| formula | system | theory | remark | energy of molecular adsorption, with negative values meaning bound [eV] |
|---|---|---|---|---|
| methylated amorphous SiO2 (a model of SiOCH), with 2.8 Si-CH3 and 1.4 OH per nm², carrying the product of O-H* + RuCp2 → O-Ru(C5H5)* + CpH | H2 adsorbed, supercell area of 1.45 nm² | HSE06-D3(BJ)//r2SCAN+rVV10 | not checked against measurements; one patch of a glass that a learned potential made; the slab may have a lower form | -0.51 |